At the HSE06-D3(BJ) on r2SCAN+rVV10 geometries level, a 5-layer stack of WS2 in AbA BcB CbC BcB CaC stacking (sites lettered from the bottom, anions in capitals) (remark: not checked against measurements) shows an electrostatic potential step (vacuum above minus below) of -97.5 mV and an out-of-plane 2D polarization (positive upward) of -0.863 pC/m.